Calculated properties

| formula | space group | case | theory | remark | result | lab value |
|---|---|---|---|---|---|---|
| ordered ZnSe0.2Te0.8 | #119 | - | r2SCAN | - | hole conductivity effective mass (directional harmonic mean) 0.251 m₀ | - |
| Fr2AgAsCl6 | Fm-3m | -2.4% biaxial strain in the (001) plane | r2SCAN | - | static relative permittivity 19 | - |
| Lu1 N1 O2 Ti1 | #24 | cell parameters taken from LaTiNO2 | r2SCAN | without LO-TO splitting | ω_max(Γ) 782 cm⁻¹ | - |
| pyrite-type SiN2 | - | +2% strain along the [111] axis, no transverse cell relaxation | r2SCAN+D3(BJ) | without LO-TO splitting | ω_max(Γ) 1015 cm⁻¹ | - |
| Mg2 Pb5 Se2 Te5 | #160 | - | r2SCAN | - | calculated E_gap 0.3 eV | - |
| N5 Sc4 Y1 | #71 | - | PET-OMAD-S (machine-learned potential) | without LO-TO splitting | ω_max(Γ) 645 cm⁻¹ | - |
| CaCO3 | R32 | - | HSE06+BSE | - | Eb^exc of the direct-exciton ground state 3.320 eV; lowest bright exciton energy 5.656 eV; refractive index at λ = 589 nm from the Bethe–Salpeter equation 1.736 | CaCO3 (calcite): refractive index = 1.658 (at 589 nm, one index of a birefringent crystal) |
| Cs1 Ga2 Li1 S4 | #82 | - | PBE0 | - | calculated Eg^dir 3.855 eV | - |
| Sr3MgAg2 | P4/mmm | - | HSE06 | - | electronic DOS in a window of about ±0.2 eV centered on the Fermi energy 0.786 states/eV per atom | - |
| Sc2 Si1 Te1 | #166 | under biaxial strain of +2% in the (10-10) plane | HSE03+SOC | - | electronic DOS in a window of about ±0.2 eV centered on the Fermi energy 0.134 states/eV per atom; strain energy Es 7.514 meV atom⁻¹; average in-plane normal stress (+ tensile, − compressive) 2.567 GPa | - |
| MgCd2BiClI2 | Pm | - | MACE-MPA-0 (machine-learned potential) | - | bulk modulus K 12 GPa | - |
| Na2TiF6 | P-62m | - | PBEsol | - | lowest zone-center optical phonon frequency (negative if imaginary) 69.14 cm⁻¹; average electronic part of the relative permittivity 2.771; n∞ (orientational average) 1.665; birefringence n∥ − n⊥ relative to the optic axis 0.147 | Na2TiF6 (P321): refractive index = 1.419 (at 589 nm, middle principal value) |
| Ba1 I1 Se6 Tl1 | #187 | - | SevenNet-0 (machine-learned potential) | - | cell volume per atom 36 Å³/atom | - |
| Al1 Bi1 O6 Sr2 | #87 | - | r2SCAN0 | - | calculated E_gap 3.6 eV | - |
| C1 N4 Si2 | #41 | strained +0.75% in shear between [001] and [100] | HSE06 | - | calculated E_gap 5.8 eV | - |
| RuPt | P4/mmm | - | r2SCAN | - | electronic DOS in a window of about ±0.2 eV centered on the Fermi energy 1.351 states/eV per atom; mean Fermi speed 5.036 10⁵ m/s | - |
| Mg1 Pt3 | #65 | - | rev-vdW-DF2 | - | electronic DOS in a window of about ±0.2 eV centered on the Fermi energy 0.721 states/eV per atom; mean Fermi speed 5.097 10⁵ m/s; Hill shear modulus 79.86 GPa; Young's modulus (Voigt–Reuss–Hill average) 211.6 GPa; VRH Poisson's ratio 0.325; polycrystalline longitudinal sound velocity 4.324 km/s | - |
| 1T-hafnium diselenide | #164 | -0.8% strain applied along the [11-20] axis | PET-OMAD-S+D3(BJ) (machine-learned potential) | - | lowest zone-center optical phonon frequency (negative if imaginary) 107.0 cm⁻¹ | - |
| Ni1 Sb1 Sc2 | #38 | - | PBEsol | - | cell volume per atom 19 Å³/atom | - |
| La1 Ni1 Si1 | #109 | - | HSE06 | without LO-TO splitting | ω_max(Γ) 302 cm⁻¹ | - |
| Ir1 Rh1 Ta1 Zn1 | #119 | +1.5% strain applied along the [001] axis | r2SCAN | without LO-TO splitting | ω_max(Γ) 203 cm⁻¹ | - |
| Ta2GaC MAX phase | - | under biaxial strain of +1.2% in the (0001) plane | WC | - | electronic DOS in a window of about ±0.2 eV centered on the Fermi energy 0.406 states/eV per atom | - |
| Ba1 Li2 Se2 | #164 | - | r2SCAN | - | me* 0.63 m₀ | - |
| Sc2Zn3Ge | R-3m | - | r2SCAN | - | cell volume per atom 17 Å³/atom | - |